Task: estimate the r²SCAN result for a Zn3Ni3Ge4(111) slab (space group Im-3m, no. 229) (non-spin-polarized).
Answer: surface energy 1.08 J/m2

Task: estimate the PBEsol result for an AlZn2Pt4Ti(113) slab (space group P4/mmm, no. 123).
Answer: surface energy 1.61 J/m2

Q: What does r2SCAN+rVV10 give for a CsGe2Br5(1-10) slab (space group P1, no. 1)?
A: The surface energy is 0.19 J/m2.

Task: estimate the r²SCAN result for a cubic strontium titanate(110) slab (remark: may be polar).
Answer: surface energy 3.70 J/m2

Q: What does r²SCAN give for the (011) surface of ScSeS (space group P-1)?
A: The surface energy is 0.23 J/m2.

Task: estimate the r²SCAN result for a Si7As5(001) slab (space group P2/m, no. 10).
Answer: surface energy 0.28 J/m2

Task: estimate the r²SCAN result for a SnTiZr4O12(013) slab (space group P2_1, no. 4).
Answer: surface energy 1.24 J/m2

Task: estimate the r²SCAN result for the (001) surface of Ta2NbRu3 (space group Pmma).
Answer: surface energy 2.30 J/m2

Task: estimate the r2SCAN+rVV10 result for a RbRuC3N3(210) slab (space group Fm-3m, no. 225) (remark: perhaps lowered by a distortion).
Answer: surface energy 0.90 J/m2

Q: What does r2SCAN+rVV10 give for a SnKSb(0001) slab (space group P6_3mc, no. 186)?
A: The surface energy is 0.45 J/m2.

Q: What does r2SCAN+rVV10 give for the (0001) surface of AlSiS3 (space group R-3)?
A: The surface energy is 0.15 J/m2.

Task: estimate the r²SCAN result for a ZnIr3Gd2(11-23) slab (space group R-3m, no. 166).
Answer: surface energy 1.68 J/m2

Task: estimate the r²SCAN result for the (110) surface of TaMo8Fe (space group P4/m).
Answer: surface energy 3.24 J/m2

Task: estimate the r2SCAN+rVV10 result for a Bi2Sb2Te3(0001) slab (space group R-3m, no. 166).
Answer: surface energy 0.20 J/m2

Task: estimate the r2SCAN+U result for the (101) surface of Sr6PbFe4O10Br4Cl2 (space group P-4m2) (remark: may be polar).
Answer: surface energy 0.73 J/m2

Q: What does r²SCAN give for the (111) surface of LiInGa2 (space group P4/mmm)?
A: The surface energy is 0.48 J/m2.